Compound & Space group & Method & Remark & Mixing energy relative to LuTaO$_{4}$ and AlTaO$_{4}$ in the P2/c structure [meV per atom] \\
\hline
Ta$_{2}$AlLuO$_{8}$ & P2 & SCAN & doubtful: it includes the strain energy of another functional's geometry & 57.88 \\